Calculated properties

harmonic transition-state theory on optB88-vdW//rev-vdW-DF2 predicts that Al(N(CH3)2)I* decomposition to AlI* and N(CH3)2* on the Al termination of Al3Ti(110) (remark: the same calculation in rev-vdW-DF2 missed its lab check on barriers) has a 200 °C forward rate constant, log10(k/s⁻¹) of 3.1, a 300 °C forward rate constant, log10(k/s⁻¹) of 4.9, a 400 °C forward rate constant, log10(k/s⁻¹) of 6.2 and a log10 of the reverse rate coefficient in s⁻¹ per surface site at 300 °C, for unit coverages of the reacting species of 8.8.

harmonic transition-state theory on rev-vdW-DF2 predicts that the reaction cyclo[CCH2CH2CHCHCHCH2CH]* → cyclo[CCCH2CH2CHCHCHCH2]* + H* on Al/Ir-terminated IrAl(110) (remark: this method missed its lab check on barriers) has a 200 °C forward rate constant, log10(k/s⁻¹) of 13.0, a 300 °C forward rate constant, log10(k/s⁻¹) of 13.1, a 400 °C forward rate constant, log10(k/s⁻¹) of 13.1 and a log10 of the reverse rate coefficient in s⁻¹ per surface site at 300 °C, for unit coverages of the reacting species of 6.3.

harmonic transition-state theory on RPBE//rev-vdW-DF2 gives the carbon-depositing step CCHCHC(C)C* → CCHCHCC* + C* on the (0001) face of ruthenium a 200 °C forward rate constant, log10(k/s⁻¹) of 3.5, a 300 °C forward rate constant, log10(k/s⁻¹) of 5.3, a 400 °C forward rate constant, log10(k/s⁻¹) of 6.5 and a log10 of the reverse rate coefficient in s⁻¹ per surface site at 300 °C, for unit coverages of the reacting species of 2.4.

harmonic transition-state theory on r²SCAN+rVV10//rev-vdW-DF2 gives the CH3O(a) → HCHO(a) + H(a) step on the C49-TiSi2(021) slab terminated by Si (bulk cell with a < c < b) (remark: the same calculation in rev-vdW-DF2 missed its lab check on barriers) a 200 °C forward rate constant, log10(k/s⁻¹) of -5.5, a 300 °C forward rate constant, log10(k/s⁻¹) of -2.5 and a 400 °C forward rate constant, log10(k/s⁻¹) of -0.4.

harmonic transition-state theory on rev-vdW-DF2 gives the CO(a) → C(a) + O(a) step on a CoSi2(111) slab with Si termination (remark: this method missed its lab check on barriers; the surface itself rearranges; a much lower path may exist) a 200 °C forward rate constant, log10(k/s⁻¹) of -10.5, a 300 °C forward rate constant, log10(k/s⁻¹) of -6.6, a 400 °C forward rate constant, log10(k/s⁻¹) of -3.9, a log10 of the reverse rate coefficient in s⁻¹ per surface site at 300 °C, for unit coverages of the reacting species of 7.0 and a common logarithm of the reaction probability per molecule striking the surface from the gas at 300 °C of -9.7.

harmonic transition-state theory on rev-vdW-DF2 predicts that the surface reaction SiCl2F* → SiCl2* + F* on the Si-terminated IrSi(011) surface (axes b < a < c) (remark: this method missed its lab check on barriers) has a 200 °C forward rate constant, log10(k/s⁻¹) of 9.2, a 300 °C forward rate constant, log10(k/s⁻¹) of 9.7, a 400 °C forward rate constant, log10(k/s⁻¹) of 10.1 and a log10 of the reverse rate coefficient in s⁻¹ per surface site at 300 °C, for unit coverages of the reacting species of 5.2.

harmonic transition-state theory on r²SCAN+rVV10//rev-vdW-DF2 predicts that CCC* → C2* + C* on the Ni-terminated δ-Ni2Si(100) surface (b < a < c) (remark: the same calculation in rev-vdW-DF2 missed its lab check on barriers; the surface itself rearranges) has a 200 °C forward rate constant, log10(k/s⁻¹) of -1.9, a 300 °C forward rate constant, log10(k/s⁻¹) of 0.7, a 400 °C forward rate constant, log10(k/s⁻¹) of 2.6 and a log10 of the reverse rate coefficient in s⁻¹ per surface site at 300 °C, for unit coverages of the reacting species of -0.7.

harmonic transition-state theory on RPBE//rev-vdW-DF2 predicts that the reaction NH3* + O* → NH2* + OH* on Mo(110) (remark: the barrier may be too low, as DFT didn't follow the whole path; a lower minimum lies just before the saddle) has a log10(k_f/s⁻¹) at 200 °C, per site at unit coverages of 2.0, a log10(k_f/s⁻¹) at 300 °C, per site at unit coverages of 3.8 and a log10(k_f/s⁻¹) at 400 °C, per site at unit coverages of 5.0.

harmonic transition-state theory on optB88-vdW//rev-vdW-DF2 gives the CH(a) → C(a) + H(a) step on a NbSi2(10-12) slab with Si termination (remark: the same calculation in rev-vdW-DF2 missed its lab check on barriers) a 200 °C forward rate constant, log10(k/s⁻¹) of -2.3, a 300 °C forward rate constant, log10(k/s⁻¹) of 0.4, a 400 °C forward rate constant, log10(k/s⁻¹) of 2.3 and a log10 of the reverse rate coefficient in s⁻¹ per surface site at 300 °C, for unit coverages of the reacting species of 4.7.

harmonic transition-state theory on RPBE//rev-vdW-DF2 gives the elementary step CCHCHCCHC* → CCHCHC* + CHC* on Rh(111) at an I precoverage of 3.0 nm⁻² (slab cell with a surface area of 1.01 nm²) a 200 °C forward rate constant, log10(k/s⁻¹) of -5.3, a 300 °C forward rate constant, log10(k/s⁻¹) of -2.0, a 400 °C forward rate constant, log10(k/s⁻¹) of 0.3 and a log10 of the reverse rate coefficient in s⁻¹ per surface site at 300 °C, for unit coverages of the reacting species of -0.5.

harmonic transition-state theory on optB88-vdW//rev-vdW-DF2 predicts that CH3CH(CH3)NCHCNC(CH2)CH3(a) → CH3CH(CH3)NCHCNC(CH2)CH2(a) + H(a) on the Ni(111) facet (remark: the same calculation in rev-vdW-DF2 missed its lab check on barriers) has a 200 °C forward rate constant, log10(k/s⁻¹) of 7.8, a 300 °C forward rate constant, log10(k/s⁻¹) of 8.6, a 400 °C forward rate constant, log10(k/s⁻¹) of 9.3 and a log10 of the reverse rate coefficient in s⁻¹ per surface site at 300 °C, for unit coverages of the reacting species of 7.2.

harmonic transition-state theory on RPBE//rev-vdW-DF2 predicts that the CCHCCHCO* fragmentation step giving CHCCHC* + CO* on an Ir(111) slab has a 200 °C forward rate constant, log10(k/s⁻¹) of 6.2, a 300 °C forward rate constant, log10(k/s⁻¹) of 7.5, a 400 °C forward rate constant, log10(k/s⁻¹) of 8.4 and a log10 of the reverse rate coefficient in s⁻¹ per surface site at 300 °C, for unit coverages of the reacting species of -0.1.

harmonic transition-state theory on optB88-vdW//rev-vdW-DF2 gives decomposition of adsorbed COH to adsorbed OH and adsorbed atomic carbon on Si-terminated NiSi2(111) (remark: the same calculation in rev-vdW-DF2 missed its lab check on barriers) a 200 °C forward rate constant, log10(k/s⁻¹) of 6.7, a 300 °C forward rate constant, log10(k/s⁻¹) of 7.8, a 400 °C forward rate constant, log10(k/s⁻¹) of 8.5 and a log10 of the reverse rate coefficient in s⁻¹ per surface site at 300 °C, for unit coverages of the reacting species of -1.3.

harmonic transition-state theory on r²SCAN+rVV10//rev-vdW-DF2 predicts that the surface reaction Al(CH3CH(CH2)CH3)3(ads) + TiF4(ads) → Al(CH3CH(CH2)CH3)3F(ads) + TiF3(ads) on Al-terminated γ-TiAl(110) (remark: the same calculation in rev-vdW-DF2 missed its lab check on barriers; a lower path, on which other bonds change too, may exist; a much lower path may exist; the slab's lower magnetic state isn't used; further bonds break past the saddle) has a log10(k_f/s⁻¹) at 200 °C, per site at unit coverages of -11.0, a log10(k_f/s⁻¹) at 300 °C, per site at unit coverages of -6.5 and a log10(k_f/s⁻¹) at 400 °C, per site at unit coverages of -3.4.

harmonic transition-state theory on RPBE//rev-vdW-DF2 predicts that the decomposition CH2NH2* → CHNH2* + H* over MnP-structured RhSi (011), Si termination, axes b < a < c has a 200 °C forward rate constant, log10(k/s⁻¹) of 6.8, a 300 °C forward rate constant, log10(k/s⁻¹) of 8.0, a 400 °C forward rate constant, log10(k/s⁻¹) of 8.9 and a log10 of the reverse rate coefficient in s⁻¹ per surface site at 300 °C, for unit coverages of the reacting species of 9.2.

harmonic transition-state theory on rev-vdW-DF2 predicts that the surface reaction SiBr3N(CH3)2(ad) → N(CH3)2(ad) + SiBr3(ad) on Si-terminated MoSi2(10-11) (hexagonal phase) (remark: this method missed its lab check on barriers; a lower path, on which other bonds change too, may exist) has a 200 °C forward rate constant, log10(k/s⁻¹) of -1.6, a 300 °C forward rate constant, log10(k/s⁻¹) of 1.0, a 400 °C forward rate constant, log10(k/s⁻¹) of 2.8 and a common logarithm of the reaction probability per molecule striking the surface from the gas at 300 °C of -11.2.

harmonic transition-state theory on optB88-vdW//rev-vdW-DF2 predicts that the reaction Ta(NH2)Cp(CO)* → TaCp(CO)* + NH2* on N-terminated ε-TaN(10-11) (remark: the same calculation in rev-vdW-DF2 missed its lab check on barriers) has a 200 °C forward rate constant, log10(k/s⁻¹) of 5.8, a 300 °C forward rate constant, log10(k/s⁻¹) of 7.1, a 400 °C forward rate constant, log10(k/s⁻¹) of 8.1 and a log10 of the reverse rate coefficient in s⁻¹ per surface site at 300 °C, for unit coverages of the reacting species of 0.9.

harmonic transition-state theory on optB88-vdW//rev-vdW-DF2 gives the reaction CH3NCH* → CH2NCH* + H* on Ni/Si-terminated NiSi(010) (axes b < a < c) (remark: the same calculation in rev-vdW-DF2 missed its lab check on barriers) a 200 °C forward rate constant, log10(k/s⁻¹) of 5.1, a 300 °C forward rate constant, log10(k/s⁻¹) of 6.3, a 400 °C forward rate constant, log10(k/s⁻¹) of 7.1 and a log10 of the reverse rate coefficient in s⁻¹ per surface site at 300 °C, for unit coverages of the reacting species of 7.2.

harmonic transition-state theory on optB88-vdW//rev-vdW-DF2 gives CHCO(a) → CHC(a) + O(a) on the Co(0001) facet (remark: the same calculation in rev-vdW-DF2 missed its lab check on barriers) a 200 °C forward rate constant, log10(k/s⁻¹) of -2.3, a 300 °C forward rate constant, log10(k/s⁻¹) of 0.3, a 400 °C forward rate constant, log10(k/s⁻¹) of 2.2 and a log10 of the reverse rate coefficient in s⁻¹ per surface site at 300 °C, for unit coverages of the reacting species of -3.3.

harmonic transition-state theory on RPBE//rev-vdW-DF2 gives the reaction Ru(tmm)* → Ru* + tmm* on Ru/Si-terminated CsCl-type RuSi(110) (tmm: trimethylenemethane) a 200 °C forward rate constant, log10(k/s⁻¹) of -8.7, a 300 °C forward rate constant, log10(k/s⁻¹) of -5.0, a 400 °C forward rate constant, log10(k/s⁻¹) of -2.3 and a log10 of the reverse rate coefficient in s⁻¹ per surface site at 300 °C, for unit coverages of the reacting species of 2.8.

harmonic transition-state theory on r²SCAN+rVV10//rev-vdW-DF2 gives the bond scission of adsorbed AlH(CH3)2Cl that gives AlH(CH3)Cl* and CH3* on the Al-terminated (100) surface of RuAl (remark: the same calculation in rev-vdW-DF2 missed its lab check on barriers; a lower path, on which other bonds change too, may exist) a 200 °C forward rate constant, log10(k/s⁻¹) of -2.7, a 300 °C forward rate constant, log10(k/s⁻¹) of 0.3, a 400 °C forward rate constant, log10(k/s⁻¹) of 2.4 and a log10 of the reverse rate coefficient in s⁻¹ per surface site at 300 °C, for unit coverages of the reacting species of 0.1.

harmonic transition-state theory on r²SCAN+rVV10//rev-vdW-DF2 predicts that the reaction CH3NC* + O* → CH2NC* + OH* on the Cu(111) surface (remark: the same calculation in rev-vdW-DF2 missed its lab check on barriers) has a log10(k_f/s⁻¹) at 200 °C, per site at unit coverages of 7.0, a log10(k_f/s⁻¹) at 300 °C, per site at unit coverages of 7.9, a log10(k_f/s⁻¹) at 400 °C, per site at unit coverages of 8.5 and a log10 of the reverse rate coefficient in s⁻¹ per surface site at 300 °C, for unit coverages of the reacting species of 9.9.

harmonic transition-state theory on RPBE//rev-vdW-DF2 predicts that splitting of chemisorbed CH3F into adsorbed CH3 and a fluorine adatom on Si-terminated Mo3Si(110) (remark: a structure isn't fully relaxed; the reactant is unbound in this method, so this means little) has a 200 °C forward rate constant, log10(k/s⁻¹) of 4.8, a 300 °C forward rate constant, log10(k/s⁻¹) of 6.3 and a 400 °C forward rate constant, log10(k/s⁻¹) of 7.3.

harmonic transition-state theory on optB88-vdW//rev-vdW-DF2 gives splitting of chemisorbed CH3C(CH2)(CH3)N into adsorbed CH3C(CH2)CH3 and a nitrogen adatom on Al-terminated Al3Ta(110) (remark: the same calculation in rev-vdW-DF2 missed its lab check on barriers) a 200 °C forward rate constant, log10(k/s⁻¹) of 6.6, a 300 °C forward rate constant, log10(k/s⁻¹) of 7.8, a 400 °C forward rate constant, log10(k/s⁻¹) of 8.7 and a log10 of the reverse rate coefficient in s⁻¹ per surface site at 300 °C, for unit coverages of the reacting species of 8.1.

harmonic transition-state theory on r²SCAN+rVV10//rev-vdW-DF2 gives the reaction HiPr-amd* → iPr-amd* + H* on Co/Si-terminated CoSi(100) (HiPr-amd: N,N'-diisopropylacetamidine, iPr-amd: N,N'-diisopropylacetamidinate) (remark: the same calculation in rev-vdW-DF2 missed its lab check on barriers; the slab's lower magnetic state isn't used) a 200 °C forward rate constant, log10(k/s⁻¹) of 6.9, a 300 °C forward rate constant, log10(k/s⁻¹) of 8.1, a 400 °C forward rate constant, log10(k/s⁻¹) of 9.0, a log10 of the reverse rate coefficient in s⁻¹ per surface site at 300 °C, for unit coverages of the reacting species of 4.6 and a common logarithm of the reaction probability per molecule striking the surface from the gas at 300 °C of 0.0.

harmonic transition-state theory on rev-vdW-DF2 predicts that CH2C* dissociation into CH2* and C* on the Hf/N-terminated HfN(100) surface (remark: this method missed its lab check on barriers; the program warned about an electronic state; the barrier may be too low, as DFT didn't follow the whole path) has a 200 °C forward rate constant, log10(k/s⁻¹) of -3.7, a 300 °C forward rate constant, log10(k/s⁻¹) of -0.8, a 400 °C forward rate constant, log10(k/s⁻¹) of 1.2 and a log10 of the reverse rate coefficient in s⁻¹ per surface site at 300 °C, for unit coverages of the reacting species of 4.9.

harmonic transition-state theory on RPBE//rev-vdW-DF2 predicts that the Langmuir–Hinshelwood reaction between MoO(NH)Cl2* and H* giving MoO(NH)Cl* and HCl* on Mo/N-terminated beta-Mo2N(001) (remark: the program warned about an electronic state; only an estimate, as no saddle converged) has a log10(k_f/s⁻¹) at 200 °C, per site at unit coverages of -10.1, a log10(k_f/s⁻¹) at 300 °C, per site at unit coverages of -5.8, a log10(k_f/s⁻¹) at 400 °C, per site at unit coverages of -2.9 and a log10 of the reverse rate coefficient in s⁻¹ per surface site at 300 °C, for unit coverages of the reacting species of 11.0.

harmonic transition-state theory on RPBE//rev-vdW-DF2 gives AlI2(ads) → AlI(ads) + I(ads) on NiAl(110) with mixed Al/Ni termination a 200 °C forward rate constant, log10(k/s⁻¹) of 11.0, a 300 °C forward rate constant, log10(k/s⁻¹) of 11.2, a 400 °C forward rate constant, log10(k/s⁻¹) of 11.3 and a log10 of the reverse rate coefficient in s⁻¹ per surface site at 300 °C, for unit coverages of the reacting species of 10.7.

harmonic transition-state theory on optB88-vdW//rev-vdW-DF2 gives Si2H6(a) → SiH3SiH2(a) + H(a) on the Si-terminated (112) face of the tetragonal polymorph of WSi2 (remark: the same calculation in rev-vdW-DF2 missed its lab check on barriers) a 200 °C forward rate constant, log10(k/s⁻¹) of 8.7, a 300 °C forward rate constant, log10(k/s⁻¹) of 9.2, a 400 °C forward rate constant, log10(k/s⁻¹) of 9.6, a log10 of the reverse rate coefficient in s⁻¹ per surface site at 300 °C, for unit coverages of the reacting species of -0.7 and a common logarithm of the reaction probability per molecule striking the surface from the gas at 300 °C of -2.1.

harmonic transition-state theory on optB88-vdW//rev-vdW-DF2 gives AlH2(N(CH3)2)(a) → AlH(N(CH3)2)(a) + H(a) on RhAl (110) with Al/Rh termination (remark: the same calculation in rev-vdW-DF2 missed its lab check on barriers) a 200 °C forward rate constant, log10(k/s⁻¹) of 12.9, a 300 °C forward rate constant, log10(k/s⁻¹) of 12.9, a 400 °C forward rate constant, log10(k/s⁻¹) of 12.9, a log10 of the reverse rate coefficient in s⁻¹ per surface site at 300 °C, for unit coverages of the reacting species of 12.0 and a common logarithm of the reaction probability per molecule striking the surface from the gas at 300 °C of 0.0.